1. orthorhombic Tb3GeSe2 (Immm, No. 71): DFT (r2SCAN) (remark: 4f levels left out) calculated band gap 0.0 eV